DFT results

Q: What does GGA-PBEsol give for TiCo2Ga3 in Cmcm?
A: The formation energy is -0.35 eV atom⁻¹.

Task: estimate the MACE-MPA-0 (machine-learned potential) result for Ba3SrTa2O9 in No. 164.
Answer: formation energy -3.13 eV atom⁻¹